wurtzite AlN, (Ge_Al–Ge_Al) defect complex, most favourable atomic arrangement for each defect charge | HSE06 (remark: not checked against measurements) | formation energy relative to the unstrained crystal at -1.5% hydrostatic volume strain, defect charge 0 177 meV | formation energy relative to the unstrained crystal at +1.5% hydrostatic volume strain, defect charge 0 -175 meV | strain-induced shift in formation energy under -2% in-plane biaxial strain on (001), charge state q = 0 42 meV | strain-induced shift in formation energy under +2% in-plane biaxial strain on (001), charge state q = 0 -73 meV | ΔE_form (-1% strain, uniaxial stress ∥ [100], q = 0, most stable orientation) -1 meV | ΔE_form (+1% strain, uniaxial stress ∥ [100], q = 0, most stable orientation) -16 meV
monoclinic ZrO₂ [P2₁/c], (Ca_Zr–Nb_Zr) defect complex, most favourable atomic arrangement for each defect charge | HSE06 (remark: the supercell may bias an open shell's anisotropy; not checked against measurements) | change in defect formation energy at -1.5% volumetric strain under hydrostatic deformation, charge state -2, Fermi level at the VBM 112 meV | change in defect formation energy at +1.5% volumetric strain under hydrostatic deformation, charge state -2, Fermi level at the VBM -88 meV | formation energy at -2% (001) biaxial strain relative to the unstrained crystal, charge state -2, Fermi level at the valence band maximum 409 meV | formation energy at +2% (001) biaxial strain relative to the unstrained crystal, charge state -2, Fermi level at the valence band maximum -338 meV | change in defect formation energy at -1% strain under uniaxial stress along [100], charge state -2, Fermi level at the VBM 107 meV | change in defect formation energy at +1% strain under uniaxial stress along [100], charge state -2, Fermi level at the VBM -108 meV
sapphire (Al₂O₃), (Ca_Al–V_O) defect complex, most favourable atomic arrangement for each defect charge | HSE06 (remark: not checked against measurements) | change in defect formation energy at -1.5% volumetric strain under hydrostatic deformation, charge state +1, Fermi level at the VBM 228 meV | change in defect formation energy at +1.5% volumetric strain under hydrostatic deformation, charge state +1, Fermi level at the VBM -234 meV | formation energy at -2% (001) biaxial strain relative to the unstrained crystal, charge state +1, Fermi level at the valence band maximum 607 meV | formation energy at +2% (001) biaxial strain relative to the unstrained crystal, charge state +1, Fermi level at the valence band maximum -482 meV | formation energy at -1% strain under [100] uniaxial stress relative to the unstrained crystal, charge state +1, energetically most favourable orientation, Fermi level at the valence band maximum 52 meV | formation energy at +1% strain under [100] uniaxial stress relative to the unstrained crystal, charge state +1, energetically most favourable orientation, Fermi level at the valence band maximum -121 meV
HfZrO4 [Pc], La on Zr's site next to a vacancy of O, an ordered alloy, in its lowest form at each charge | HSE06 (remark: not checked against measurements) | change in defect formation energy at -1.5% volumetric strain under hydrostatic deformation, charge state +1, Fermi level at the VBM 162 meV | change in defect formation energy at +1.5% volumetric strain under hydrostatic deformation, charge state +1, Fermi level at the VBM -173 meV | formation energy at -2% (001) biaxial strain relative to the unstrained crystal, charge state +1, Fermi level at the valence band maximum 207 meV | formation energy at +2% (001) biaxial strain relative to the unstrained crystal, charge state +1, Fermi level at the valence band maximum -260 meV | change in defect formation energy at -1% strain under uniaxial stress along [100], charge state +1, Fermi level at the VBM 72 meV | change in defect formation energy at +1% strain under uniaxial stress along [100], charge state +1, Fermi level at the VBM -74 meV
4H-SiC, (Be_Si–S_C) defect complex, most favourable atomic arrangement for each defect charge | HSE06 (remark: not checked against measurements) | change in defect formation energy at -1.5% volumetric strain under hydrostatic deformation, charge state +1, Fermi level at the VBM 154 meV | change in defect formation energy at +1.5% volumetric strain under hydrostatic deformation, charge state +1, Fermi level at the VBM -157 meV | formation energy at -2% (001) biaxial strain relative to the unstrained crystal, charge state +1, Fermi level at the valence band maximum 372 meV | formation energy at +2% (001) biaxial strain relative to the unstrained crystal, charge state +1, Fermi level at the valence band maximum -270 meV | formation energy at -1% strain under [100] uniaxial stress relative to the unstrained crystal, charge state +1, energetically most favourable orientation, Fermi level at the valence band maximum 106 meV | formation energy at +1% strain under [100] uniaxial stress relative to the unstrained crystal, charge state +1, energetically most favourable orientation, Fermi level at the valence band maximum -59 meV
monoclinic HfO₂, (C_O–W_Hf) defect complex, most favourable atomic arrangement for each defect charge | HSE06 (remark: the supercell may bias an open shell's anisotropy; not checked against measurements) | change in defect formation energy at -1.5% volumetric strain under hydrostatic deformation, charge state -1, Fermi level at the VBM 68 meV | change in defect formation energy at +1.5% volumetric strain under hydrostatic deformation, charge state -1, Fermi level at the VBM -45 meV | formation energy at -2% (001) biaxial strain relative to the unstrained crystal, charge state -1, Fermi level at the valence band maximum -17 meV | formation energy at +2% (001) biaxial strain relative to the unstrained crystal, charge state -1, Fermi level at the valence band maximum 28 meV | change in defect formation energy at -1% strain under uniaxial stress along [100], charge state -1, Fermi level at the VBM 43 meV | change in defect formation energy at +1% strain under uniaxial stress along [100], charge state -1, Fermi level at the VBM -40 meV